Calculated properties

| formula | space group | method | volume [Å^3/atom] |
|---|---|---|---|
| BiSeY | P4/nmm, tetragonal | r²SCAN+rVV10 | 27 |
| Cl3Cs2IPt | Amm2, orthorhombic | r²SCAN+rVV10 | 38 |